Computed values

According to HSE06, the (100) surface of RbBaBr3 (Pmmn) (4.9 Å film) has a mean distance to the nearest neighbour of 3.138 Å, a distance between the film's outermost nuclei of 3.555 Å and a shortest distance between two atoms of 3.091 Å. According to PBEsol, a (100)-oriented slab of Hf3Al2 (about 11 Å thick, with Sn for the outermost Al) has a mean distance to the nearest neighbour of 2.789 Å, a height between the outermost atoms of 10.28 Å and a distance from a replaced site to the nearest atom of the rest of the film of 2.855 Å. According to PBEsol, a (100) film of YScGa (about 8 Å thick (on the ordered crystal's own axes), with In for the outermost Ga) has a mean distance to the nearest neighbour of 2.898 Å, a height between the outermost atoms of 7.406 Å and a distance from a replaced site to the nearest atom of the rest of the film of 2.902 Å. According to r²SCAN+D3(BJ), a two-dimensional crystal of W3S4Te2 (Cm, #8) (2 layers) has a mean distance to the nearest neighbour of 2.472 Å, a height between the outermost atoms of 10.21 Å and a mean spacing of the layers of 6.684 Å. According to r2SCAN, the (10-10) surface of Mg5In (R32) (6.3 Å film) has a mean distance to the nearest neighbour of 3.050 Å, a distance between the film's outermost nuclei of 4.767 Å and a shortest distance between two atoms of 3.001 Å. At the r2SCAN level, the (10-10) surface of Cd5ZnSe6 (P31m, #157) (19.1 Å film) shows a mean distance to the nearest neighbour of 2.559 Å, a distance between the film's outermost nuclei of 17.69 Å and a shortest distance between two atoms of 2.428 Å. According to r2SCAN, the (1 1 0) surface of NbPt2 (I4/mmm, #139) (11.9 Å film) has a mean distance to the nearest neighbour of 2.700 Å, a distance between the film's outermost nuclei of 9.483 Å and a shortest distance between two atoms of 2.684 Å. According to r2SCAN, the (10-10) surface of Mg3Ru2PtSn3 (P-62m, #189) (12.9 Å film) has a mean distance to the nearest neighbour of 2.672 Å, a distance between the film's outermost nuclei of 11.56 Å and a shortest distance between two atoms of 2.625 Å.